First-principles data

3C-carborundum, $\mathrm{Ni_{C}}$, neutral / HSE06 (partly with r2SCAN force constants) + T-matrix and Boltzmann transport (remark: the same calculation in r2SCAN missed its lab check; may not be converged in the phonon mesh; from a small supercell, whose images affect the defect strongly) / threshold defect concentration (lowering the lattice thermal conductivity at 300 K by 10%): 8.9e+17 cm⁻³ / threshold defect concentration (lowering the lattice thermal conductivity at 300 K by 50%): 2e+19 cm⁻³